Simulation summary

- Ca2 Mg1 N1 Zn1 (#123): r2SCAN meta-GGA (remark: doubtful: the cell and its end members may not have kept one structure) excess enthalpy over a mechanical mixture of Pm-3m Ca3ZnN and Pm-3m Mg3ZnN 0.483 meV per atom
- CaMg2ZnN (P4/mmm): GGA-PBEsol (remark: doubtful: the cell and its end members may not have kept one structure) excess enthalpy over a mechanical mixture of Pm-3m Ca3ZnN and Pm-3m Mg3ZnN 23.46 meV per atom